First-principles data

crystal; symmetry; system; method; remark; result
the reaction SiI* → I* + Si* on Si-terminated PtSi(011) (axes b < a < c); -; -; rev-vdW-DF2; not checked against measurements; energy of reaction with all species adsorbed separately -0.24 eV
cubic titanium mononitride; Fm-3m, No. 225; freestanding NW (wire axis ∥ [111], D = 0.48 nm), 14 atoms per repeat, as Ti7N7, 300 K, current along the wire; DFT (r2SCAN); "not checked against measurements; magnetic here, unlike the bulk, perhaps spuriously; another spin state competes; very sensitive to the Fermi level"; "ballistic conductance Gb 0.495 G₀; ballistic Landauer conductance per cross-sectional area G/A 0.212 ×10¹⁵ S/m²; ballistic conductance per unit area normalised by its bulk value 0.161; conductivity ratio σ/σ_bulk assuming equal, constant relaxation times 0.0401; percentage of ballistic conductance carried by majority-spin electrons 70 %"
elementary step CH3C(CH2)NH* → CH3C(CH2)N* + H* at the Ni/Si-terminated (111) surface of NiSi; -; -; rev-vdW-DF2; -; "stretched N-H bond length in the TS geometry (bond breaking) 1.65 Å; rigid-slab imaginary frequency at the first-order saddle point, given as a positive number 808 cm-1; net charge on the adsorbate at the saddle point (Bader partitioning) -2.18 e; ZPE correction to Ea,fwd -0.21 eV"
bare Si(100) in the p(2×2) buckled-dimer reconstruction; -; "surface Si atom (bonded to 3 Si, and to C of the adsorbate; 0.3 Å below the adsorbate-free surface's top heavy atom; one of 2 alike) beside reacted Pt(MeCp)Me3 (split into C8H13Pt (on Si) and CH3 (on Si)), coverage 0.85 per nm²"; PBEsol ΔSCF on r2SCAN+rVV10 geometries; "its lab check passed, but had no case like this; other products may be lower"; "Si 2p3/2 BE (vs. E_vac of the adsorbate-free surface, one-point calibration to experiment) 104.53 eV; ΔBE(Si 2p3/2) vs. the substrate peak 0.19 eV"
monoclinic HfO2; P21/c; As on Hf's site, charge 0, spin 1/2, about C1 symmetry; r2SCAN on HSE06 geometries; this charge is never the stable one; "summed spin population Σρ(As) 0.33 electrons; summed spin population Σρ(Hf) 0.02 electrons; summed spin population Σρ(O) 0.65 electrons"
elementary step CH2C* + * → CHC* + H* on Mo(321); -; -; optB88-vdW//rev-vdW-DF2; the same calculation in rev-vdW-DF2 missed its lab check; energy barrier for the surface reaction from the adsorbed initial state 0.52 eV
gas-phase dissociative ionization e⁻ + SiMe2Et → SiMe2 + C2H5⁺ + 2 e⁻; -; -; PBE0-D3(BJ)//ωB97X-D3(BJ); not checked against measurements; thermodynamic threshold energy at 0 K 10.79 eV
gaseous NbO(NH2); -; name: amidooxoniobium; PBE0-D3(BJ)//ωB97X-D3(BJ); "not checked against measurements; a ground state's spin is unsure"; "electron affinity E(optimized neutral) − E(optimized anion) 1.00 eV; first VDE of the corresponding monoanion 1.21 eV"
SiH3SiH2(a) → SiH3(a) + SiH2(a) at the Si-terminated Mo3Si(110) surface; -; -; rev-vdW-DF2; "this method missed its lab check; an adsorbate has partly split"; energy barrier for the surface reaction from the adsorbed initial state 0.40 eV
AsH3 adsorbed on bare NiAl(110); -; coverage 1.08 per nm², intact; RPBE; at best metastable, as a reacted form is lower in r2SCAN+rVV10; shortest As_ads–Ni_surf bond distance 2.38 Å
low-density non-crystalline InGaZnO4 (mass density 5.53 g/cm³); -; "Zn atom (neighbours O at 1.85, 1.97 and 2.02 Å; nearest metal Zn at 2.97 Å; 4.24 Å from the defect) at an O vacancy holding one H (charge 0; as H on metal; the missing O was bonded to 1 In and 2 Ga; nearest metals Ga at 1.7 Å, In at 2.3 Å, Ga at 2.5 Å, Ga at 3.5 Å and Zn at 3.6 Å)"; HSE06 on r2SCAN geometries; "a learned potential made the glass; it may ionize in a larger cell; this form is never the stable one in HSE06"; "s-like net spin within the atom's PAW radius 0.027 electrons; p spin population ρp inside the atom's PAW sphere 0.032 electrons; l = 2 spin population in the atom's PAW augmentation sphere 0.011 electrons"
Ta6Ga5; P63/mmc; r2SCAN structure; HSE06 + Boltzmann transport with a constant mean free path; the same calculation in r2SCAN missed its lab check; "apparent charge-carrier density from the modulus of the mean Hall constant at 295 K 0.905 ×10²² cm⁻³; ratio of Hall mobility to mean free path (in nm) at 295 K 3.17 cm2/V·s"
gaseous YCl3(CO); -; name: carbonyltrichloroyttrium; ωB97M-V//ωB97X-D3(BJ); -; "change in cation energy upon geometry optimization from the neutral structure -0.95 eV; energy change on structural relaxation of the anion after vertical electron attachment -0.96 eV"
w-aluminum nitride; -; P substituting for Al, charge -1, spin 1/2, about Cs symmetry, nucleus: N with 3 Al at 1.82 to 1.83 Å, 2.52 Å from the atom with the most spin; hybrid DFT (HSE06); this charge is never the stable one; "a_iso(¹⁴N) 50.2 MHz; axial part b of the ¹⁴N hyperfine interaction (A∥ = a_iso + 2b) 7.89 MHz; ¹⁴N NQCC 0.65 MHz; asymmetry of the EFG tensor 0.36; local spin population from Voronoi analysis 0.169 electrons; spin-up minus spin-down s occupation in the atom's PAW sphere 0.018 electrons"
monoclinic ZrO2(-111), hydroxylated (4.5 bridging OH per nm²); -; "reaction O-H* + MoCl5 → O-MoCl4* + HCl at a full inhibitor layer of acetylacetone (enol) (bound by Hacac + OH* → C5H7O2* + H2O; 3.0 per nm²), less one molecule per cell,, 1.33 nm² cell"; optB88-vdW//r2SCAN+rVV10; "not checked against measurements; from a constrained structure, not a true saddle; the reference layer relaxed to a lower form; the top may be a constrained point on the way into the layer"; "TS energy relative to separated reactants -0.42 eV; ΔETS, inhibited minus uninhibited surface, each at its best site 1.46 eV"
gas-phase dissociative electron attachment e⁻ + GeCl4(py) → GeCl3(py)⁻ (as loosely held pieces) + Cl; -; py: pyridine; PBE0-D3(BJ)//ωB97X-D3(BJ); not checked against measurements; thermodynamic threshold energy at 0 K -0.22 eV
H3O⁺-mediated Si–O bond hydrolysis in Si(OH)2F–OSi(OH)3 (SiO2 cluster model) in aqueous solution; -; 3 further explicit waters, etchant at 1 mol/L, associative path; DLPNO-CCSD(T)/CBS//B3LYP-D4 plus ωB97M-V/SMD solvation; "this method missed its lab check; probably too high, as the hydronium must stay beside the bond"; "G(reactant complex) − G(separated reactants) at 25 °C 28.9 kJ/mol; ΔG of TS1 for Si-O bond formation at 25 °C with respect to the separate reactants 70.0 kJ/mol; ΔG of the first intermediate (adduct) vs. separated reactants at 25 °C 65.1 kJ/mol; ΔG of the second intermediate vs. separated reactants (adduct, 25 °C) 90.2 kJ/mol; Gibbs free energy of the third intermediate (adduct) relative to the separated reactants at 25 °C 88.1 kJ/mol; ΔG(separated reactants → product complex) at 25 °C 57.6 kJ/mol"
substitutional nitrogen impurity (N_O) in amorphous In-Ga-Zn-O of composition In:Ga:Zn = 1:1:4; -; at an O site originally bonded to Zn at 1.91 Å, Zn at 1.95 Å, Zn at 1.96 Å, In at 2.18 Å; hybrid DFT (HSE06); "a learned potential made the glass; not checked against measurements, and a related check on crystals missed; one site in one model"; charge-state transition level (+/-) referenced to the VBM 1.56 eV
H + Lu system (two neutral atoms in free space); -; lowest electronic state found, spin-unrestricted; scalar-relativistic r2SCAN; -; "⟨S²⟩ at 0.3 Å 2.06; ⟨S²⟩ at 0.35 Å 2.04; ⟨S²⟩ at 0.4 Å 2.02; ⟨S²⟩ at 0.45 Å 2.01; ⟨S²⟩ at 0.5 Å 2.02; ⟨S²⟩ at 0.6 Å 0.00"
hexagonal silicon carbide; P63mc, No. 186; (4,2) single Shockley-type stacking fault on (0001), 6H polytype, Zhdanov numbers counted towards the Si face, under 2% tensile biaxial strain in the plane; DFT (r2SCAN); not checked against measurements; fault energy per unit area 2.1 mJ/m²
MoF6 adsorbed on Ge(100)-(2×1), with one Cl on each dimer atom; -; coverage 0.78 per nm², intact; HSE06-D3//r2SCAN+rVV10; "not checked against measurements; the gap nearly closes, so it's sensitive to the cell and method"; E_ads (negative for stable adsorption) -0.29 eV
cubic zirconium monocarbide; Fm-3m, No. 225; vacancy-assisted Cu migration, on C's site, paired with a vacancy of C; DFT (r2SCAN); -; "Cu magnetic moment in the lowest-energy configuration 0.0 μB; relaxation volume in the lowest-energy state 11.3 Å^3; shortest Cu-Zr distance in the lowest-energy state 2.53 Å"
amorphous Ta2O5 with 4.7 OH per nm²; -; "reaction C4H9S* + H2 → BuSH + H* at a full inhibitor layer of butanethiol (bound by BuSH + OH* → C4H9S* + H2O; 3.1 per nm²), 1.27 nm² cell"; r2SCAN+rVV10; "one patch of a glass that a learned potential made; the slab has a lower form"; "qB(reacting Ta, TS) from Bader charge analysis 2.84 e; qB(reacting S, TS) from Bader charge analysis -0.35 e"
Ta-doped 2H-MoTe2 (P63/mmc, 12.5% of Mo sites substituted, 1.6×10²¹ cm⁻³); -; bulk layered crystal, periodic array of neutral dopants, at the undoped r2SCAN+rVV10 lattice, no spin-orbit coupling; HSE06 on r2SCAN+rVV10 geometries; "this method missed its lab check; the band is ill-defined at some k-points; the mass is rough, as the band is strongly mixed; the sampled k-points may miss some valleys"; "optical m* for p-type carriers 1.22 mₑ; unscreened plasma energy ħω_p 1.36 eV"
H-covered Ge(001)-2×1; -; neutral Si atom on Ge's site, 1.28 nm² cell; rev-vdW-DF2//r2SCAN+rVV10; r2SCAN+rVV10 missed its lab check; energy of the atom in the sixth layer relative to the ninth layer 0.00 eV
SiBr3N(CH3)2* → N(CH3)2* + SiBr3* on the Si-terminated C49-TiSi2(021) surface (a < c < b); -; -; RPBE//rev-vdW-DF2; "only an estimate, as no saddle converged; the reactant is unbound in this method, so this means little"; energy barrier for the surface reaction from the adsorbed initial state 1.57 eV
CH2N on the Si-terminated (10-12) surface of TaSi2; -; -; RPBE//rev-vdW-DF2; "the same calculation in rev-vdW-DF2 missed its lab check; the surface itself rearranges"; formation energy relative to CH4(g), NH3(g) and H2(g) 1.41 eV
monoclinic (P21/c) HfO2 with Y on 12.5% of the cation sites and compensating vacancies on 3.12% of the O sites; -; clamped to the polar phase's (111) plane at +2% biaxial strain, in its own lowest orientation, one quasi-random Hf28Y4O62 cell; r2SCAN+rVV10; not checked against measurements; "min(apc, bpc, cpc) 4.999 Å; bpc (apc ≤ bpc ≤ cpc) 5.134 Å; longest edge of the pseudocubic cell 5.317 Å"
gaseous Ir(NH2)2; -; name: diamidoiridium; ωB97M-V//ωB97X-D3(BJ); -; ground state multiplicity M 2
self-trapped holes (a peroxide at charge +2) in amorphous In-Ga-Zn oxide (In:Ga:Zn = 2:3:1); -; on atoms within a few Å of an O site at the top of the valence band, originally bonded to Zn at 1.90 Å, Zn at 1.92 Å, In at 2.07 Å, Fermi level at the conduction band minimum, against the perfect film; DFT (r2SCAN); "a learned potential made the glass; not checked against measurements, and a related check on crystals missed; a single hole may be bound too weakly; one site in one model; the holes would rather be in the valence band"; formation energy in charge state +1 1.51 eV
Ta_1 on Ir(111); -; -; transition-state theory on RPBE with r2SCAN+rVV10's prefactor; the same calculation in r2SCAN+rVV10 missed its lab check on barriers; "k_hop per path along the easiest direction (T = 25 °C) 1000 s⁻¹; k_hop per path along the easiest direction (T = 100 °C) 79000 s⁻¹; k_hop per path along the easiest direction (T = 250 °C) 1.1e+07 s⁻¹; k_hop per path along the easiest direction (T = 400 °C) 1.7e+08 s⁻¹"
TaF5·(CH3)2NNH2 adduct preceding gas-phase protolysis to Ta(CH3N(CH3)NH)F4 and HF; -; singlet; PW6B95-D3(BJ)//ωB97X-D3(BJ); not checked against measurements; relative enthalpy at 298 K (vs. separated reactants) -136.0 kJ/mol